{"formula": "bare copper(111)", "case": "RuO4 adsorbed on a full inhibitor layer of ethanol (bound by EtOH → C2H5O* + ½ H2; 4.7 per nm²), less one molecule per cell,, 1.48 nm² cell", "xc": "r2SCAN+rVV10", "remark": "the inhibitors move aside, over an unknown barrier", "d_min(O_molecule–Cu_surface) [angstrom]": 1.97, "h(Ru) of the precursor above the uppermost heavy atom of the unperturbed layer [angstrom]": -0.7, "sum of the Bader net atomic charges over the adsorbed molecule [e]": -2.09}